Calculated properties

Formula; System; Theory; Remark; Result
CH3C(CH2)(CH3)N on the (110) surface of molybdenum precovered with 7.1 chlorine atoms per nm²; lateral cell area: 1.12 nm²; rev-vdW-DF2; the layer rearranges into a higher form than its reference, and a lower one may exist; "d(C_ads–Mo_surf), shortest 2.25 angstrom; d(N_ads–Mo_surf), shortest 2.08 angstrom; longest C–C bond in the adsorbed species 1.55 angstrom; C–N bond length in the adsorbate 1.51 angstrom"
Mo/N-terminated β-Mo2N(001) with adsorbed CH2CHCC; -; rev-vdW-DF2; the program warned about an electronic state; "d(C_ads–Mo_surf), shortest 2.17 angstrom; longest C–C bond in the adsorbed species 1.50 angstrom; longest C-H bond length in the adsorbate 1.11 angstrom"